DFT results

Formula & Symmetry & Case & Functional & Remark & Result \\
\hline
the Σ37 (750)[001] symmetric tilt grain boundary in bcc Ta & - & - & DFT-r2SCAN & this method missed its lab check & grain boundary energy 1.115 J/m²; excess volume per area 0.15 Å \\
a Si dangling bond (backed by two Si and one O) near the interface of HfO2 on Si(001) & - & 0.6 Å into the Si from interface 2, the lower (001) face of Si against HfO2 & DFT-HSE06 & one site in one model; this method failed its lab check & transition level above valence band of Si (+1/0) 0.32 eV; transition level above valence band of Si (0/-1) 1.00 eV \\
bare Si(100) slab with p(2×2) dimer buckling & - & C atom (bonded to H and 2 C, and to Si of the surface; one of 2 alike) of intact adsorbed pyrrole, coverage 0.85 per nm² & r2SCAN ΔSCF on r2SCAN+rVV10 geometries & - & core-level C 1s binding energy (from the vacuum level of the adsorbate-free surface, calibrated to one measured line) 289.10 eV \\
low-density amorphous structure of InGaZnO4 at 5.24 grams per cubic centimetre & - & In atom (bonded to 6 O at 2.06 to 2.34 Å), defect-free, quenched sample 8 & LAK on r2SCAN geometries & such values missed their lab check, which had only other elements; a learned potential made the glass & quadrupole coupling C_Q of ¹¹⁵In -211 MHz \\
YAG (yttrium aluminium garnet) & - & La-on-Al substitution (LaAl), on the 16a site with 6 O neighbours at a mean 1.92 Å, in the growth that favours it most, with chemical potentials relative to the elements of -7.91 eV for La and -6.85 eV for Al & r2SCAN with HSE06 band edges & not converged with the cell's size; not checked against measurements & formation energy with Fermi level at valence band top (charge +2) 3.06 eV; formation energy with Fermi level at valence band top (charge 0) 3.07 eV; formation energy with Fermi level in mid gap 3.07 eV \\
amorphous Si3N4 with 4.3 NH2 and 4.3 NH per nm² & - & reaction Ru(chd)(CO)3 → RuC9H8O3(NH2)* (in which the surface's Si-N bond parts, with what it took from the surface in brackets; Ru(chd)(CO)3 = tricarbonyl(1,3-cyclohexadiene)ruthenium) at a full inhibitor layer of butanal (bound by butanal → C4H8O*; 0.9 per nm²), 1.16 nm² cell, gas at 10 Pa & transition-state theory on ωB97M-V//r2SCAN+rVV10 & not checked against measurements; its edge-sharing tetrahedra may be unusually reactive; one patch of a glass that a learned potential made; the product can fall back, so it assumes a further step that takes 1 s; the slab has a lower form; with estimated vibrations & log10 of the net rate per site in s⁻¹, ignoring competing reactions (150 °C) -19.9; log10 of the net rate per site in s⁻¹, ignoring competing reactions (250 °C) -19.1; log10 of the net rate per site in s⁻¹, ignoring competing reactions (350 °C) -18.6 \\
gas-phase dissociative electron attachment e⁻ + AsH2(SMe) → AsH(SMe) + H⁻ & - & - & r2SCAN-D4//ωB97X-D3(BJ) & not checked against measurements & thermochemical threshold energy at 0 K 2.05 eV \\
near-interface V_O, SiO2 on Si-strained Si0.75Ge0.25(110) & - & 2.6 Å into the amorphous SiO2 from interface 2, at a site bonded to 2 Si, Fermi level at the VBM of Si0.75Ge0.25, against O2 molecules & HISS & one site in one model; probably a metastable form; not checked against measurements & formation energy (charge +2) 6.45 eV; formation energy (charge +1) 7.15 eV \\
Mo-site Si at the commensurate MoSi2(110)/TaN(0001) heterointerface, with tetragonal MoSi2 and N-terminated TaN of WC type & - & substituting for Mo 0.2 Å from the interface plane, towards the TaN, one antisite atom per 0.71 nm², matched at 4:9 surface cells, rotated by 0.1°, TaN strained by 2.8% and 2.5% & DFT-r2SCAN & not checked against measurements; an idealized interface, with no sites tried inside the TaN & segregation energy from a substitutional site in bulk MoSi2 (negative if bound) -5.37 eV \\
Cu(111) (clean surface) & - & tricarbonyl(trimethylenemethane)ruthenium adsorbed on a full inhibitor layer of 2,2,6,6-tetramethyl-3,5-heptanedione (enol) (bound by Hthd → C11H19O2* + ½ H2; 1.3 per nm²), 1.48 nm² cell & rev-vdW-DF2//r2SCAN+rVV10 & not checked against measurements; the inhibitors move aside, over an unknown barrier & molecular adsorption energy (negative if bound) -0.10 eV \\
TaN & P-62m & r2SCAN structure & PBEsol + Boltzmann transport with a constant mean free path & not checked against measurements & transverse orbital magnetoresistance Δρ/ρ (averaged over three axes, with field times mean free path at 100 T nm) 0.36 %; transverse orbital magnetoresistance Δρ/ρ (averaged over three axes, with field times mean free path at 1000 T nm) 23 %; longitudinal orbital magnetoresistance Δρ/ρ (averaged over three axes, with field times mean free path at 100 T nm) 0.035 %; longitudinal orbital magnetoresistance Δρ/ρ (averaged over three axes, with field times mean free path at 1000 T nm) 1.5 % \\
(Zn, Zr)-codoped w-AlN with Zn on 8.33% and Zr on 8.33% of cation sites & - & (0001) film at +1% biaxial strain, one quasi-random Al40Zn4Zr4N48 cell & r2SCAN+rVV10 & not checked against measurements & static permittivity perpendicular to c (at fixed strain) 9.01; static permittivity along c (at fixed strain) 12.00 \\